DFT results

HfTaC2 in I4_1/amd, no. 141
functional: DFT (r2SCAN)
calculated density: 13.58 g/cc
energy relative to competing phases: 16 meV/atom
cohesive energy per atom: 8.31 eV atom⁻¹
Fermi-level density of states: 0.26 per eV per atom
experiment: Ta0.5Hf0.5C (alloy, rock salt, Fm-3m): density 13.6 g/cm³ (X-ray diffraction)

Cu2CdO4 in I4_1/a, no. 88
functional: r²SCAN+U
mean atomic volume: 10.7 Å^3/atom